CoPd2Sn4 (C2/m) / DFT-PBEsol / formation energy -0.32 eV/atom
FeKO3 (R-3) / DFT-PBEsol / volume 13.0 Å³/atom
BaNiO5Yb2 (Immm), +1.5% uniaxial strain along [001] / DFT-r2SCAN (remark: 4f moments left out) / largest spin moment on one atom 1.641 μB / energy relative to the unstrained cell 1.736 meV/atom / uniaxial stress, positive in tension 2.979 GPa
CsOS2V2 (P4/mmm) / DFT-r2SCAN / magnetic moment 0.00 μB/atom
Cu16Rh4Ta3Ti (P-43m), at 6 GPa / DFT-PBEsol / volume 12.2 Å³/atom
Cu2MgN4W (I-42m), +3% uniaxial strain along [100], other dimensions held / DFT-PBEsol / calculated band gap 0.00 eV
Ag7Cu (Pmmm) / PET-OMAD-S (machine-learned potential) (remark: without LO-TO splitting) / highest zone-center phonon 197 cm-1
CdCs2Se2 (Ibam) / SevenNet-0+D3(BJ) (machine-learned potential) / lowest optical phonon at the zone centre (negative if imaginary) 34.17 cm⁻¹
C16H4Cl4N4 (P-1) / rVV10 / electron effective mass 4.02 m_e
ordered Hf0.5Zr0.5S1.25Se0.75 (Pm), +1.5% shear strain between [100] and [010] / DFT (LDA) / electron effective mass 0.43 m_e
CaCs2S4Zn2 (C2/m) / DFT-r2SCAN / volume 26.7 Å³/atom
LaLi5 (F-43m) / DFT-r2SCAN / volume 23.6 Å³/atom